Simulation summary

ωB97M-V/SMD//B3LYP-D4 with no outer waters run on [TiCl3(OH)(H2O)2](aq), distorted octahedral, singlet finished: E_HOMO = -10.396 eV, LUMO energy level (E_LUMO, potentially a diffuse state) = -1.041 eV, continuum solvation free energy ΔG_solv = -110.0 kJ/mol, dipole moment = 11.37 D
r2SCAN on r2SCAN+rVV10 geometries run on methylated silica glass (SiCOH) with three Si atoms per methyl group (simulation cell Si30C10O55H30), one HCl molecule, at one cell's lowest site, centred 2.85 Å from the nearest atom of the undisturbed glass, closest contact H to O 1.98 Å (remark: not checked against measurements; the glass is a bond-switching model) finished: incorporation energy E_inc (free-gas reference, negative means bound) = -0.22 eV
CCSD(T)//ωB97X-D3(BJ) run on gaseous MoH6, name: molybdenum hexahydride (remark: not checked against measurements) finished: IE_v = 10.70 eV, adiabatic ionization energy (AIE) including structural rearrangement of the cation = 7.67 eV, vertical first electron affinity = 0.79 eV, electron affinity (adiabatic) = 1.48 eV, anion VDE = 2.57 eV
HSE06 on r2SCAN geometries run on additional ruthenium atom in the amorphous TiO2 matrix, mean over cells' lowest sites (remark: not checked against measurements; a learned potential made the glass; a charge between them is left out, as it didn't stay on the guest) finished: (+2/0) level relative to the valence band maximum = 3.42 eV
BEEF-vdW on rev-vdW-DF2 geometries run on pristine α-Al2O3(0001), ordered monolayer of the amine C6H7N (R-NH2 → RNH2*, R = phenyl), 2.56 molecules per nm², 1 per cell (remark: this kind of calculation missed its lab check; such changes were mostly too negative) finished: work function shift relative to the uncoated surface, from the vacuum potential step in the absence of band bending = -1.23 eV
B2GP-PLYP-D3(BJ)//ωB97X-D3(BJ) run on the gas-phase dissociative electron attachment e⁻ + MoCl4(NEtMe) → MoCl3(NEtMe) + Cl⁻ (remark: not checked against measurements) finished: thermodynamic threshold (T = 0 K) = -1.03 eV
r²SCAN run on asymmetric 61.9° grain boundary (1 -5 5)/(-7 -1 1) (Σ17) in bcc W (remark: not checked against measurements; a lower structure may exist) finished: grain boundary energy per unit area = 2.61 J/m2
PBEsol ΔSCF on r2SCAN+rVV10 geometries run on bare, distorted (100) surface of cubic TaN, surface Ta atom (bonded to 5 N, and to F of the adsorbate; 0.6 Å below the adsorbate-free surface's top heavy atom; one of 4 alike) beside intact adsorbed MoF6, coverage 0.65 per nm² (remark: its lab check passed, but had no case like this; the thin slab distorts; the surface is metastable, as it has a lower form; the slab is probably too thin, so it may be 0.4 eV off; at best metastable, as a reacted form is lower) finished: ΔE_B(Ta 4f7/2) relative to the substrate line = 0.04 eV
B2GP-PLYP-D3(BJ)//ωB97X-D3(BJ) run on e + BCl(AsH3) → Cl + B(AsH3)+ + 2e (dissociative ionization, gas phase) (remark: not checked against measurements; the neutral has a lower form) finished: thermodynamic threshold (T = 0 K) = 11.72 eV
transition-state theory on ωB97M-V//r2SCAN+rVV10 run on a-Si3N4 slab terminated by NH2 (4.3 nm⁻²) and NH (4.3 nm⁻²), reaction N-H* + Ru(EtCp)(NC4H4) → N-Ru(EtCp)* + pyrrole (Ru(EtCp)(NC4H4) = (ethylcyclopentadienyl)(pyrrolyl)ruthenium) at a full inhibitor layer of acetylacetone (enol) (bound by Hacac + NH2* → C5H7O2* + NH3; 3.4 per nm²), less one molecule per cell,, 1.16 nm² cell, gas at 10 Pa (remark: not checked against measurements; its edge-sharing tetrahedra may be unusually reactive; one patch of a glass that a learned potential made; the slab has a lower form; with estimated vibrations) finished: log₁₀ of the net reaction rate per surface site (s⁻¹) at 150 °C, side reactions ignored = -23.4, log₁₀ of the net reaction rate per surface site (s⁻¹) at 250 °C, side reactions ignored = -19.3, log₁₀ of the net reaction rate per surface site (s⁻¹) at 350 °C, side reactions ignored = -16.5
r2SCAN+rVV10 run on Ta_6/O-TiN(111) (full O layer on the next N sites), unreacted with the surface (remark: this method missed its lab check; a larger cell may hold a lower, longer shape; rests on an intact structure that is metastable against reacting with the surface; an idealized termination) finished: energy of the heaped or upright form less the flat-lying form = -1.73 eV
r2SCAN-D4/SMD//B3LYP-D4 with no outer waters and a literature proton hydration energy run on aqueous ligand substitution [AsCl(OH)2] + H⁺ + Cl⁻ → [AsCl2(OH)] + H2O (remark: not checked against measurements, and ωB97M-V/SMD's mean absolute error on binding constants is 8.1 log units) finished: log10 equilibrium constant (25 °C) = 3.7